First-principles data

[VASP (r²SCAN) with the Fermi model] silicon with an initial P concentration of 7.5×10²⁰ cm⁻³ in the top 20 nm and 1×10¹⁸ cm⁻³ background B, after 0.0054 s of diffusion at 1250 °C and 0.68 times the interstitial level: drive-in = 15.8 nm, sheet resistance = 183 Ω/sq, slope at the junction = 1.33 nm/decade, active dopant at the surface = 33.0 10¹⁹ cm⁻³
[our DFT code (PBEsol)] silicon with an initial As concentration of 3×10²⁰ cm⁻³ in the top 35 nm and 5×10¹⁸ cm⁻³ background B, after 0.05 s of diffusion at 1250 °C and 5 times the interstitial level: drive-in = 9.38 nm, sheet resistance = 153 Ω/sq, slope at the junction = 1.87 nm/decade, active dopant at the surface = 24.6 10¹⁹ cm⁻³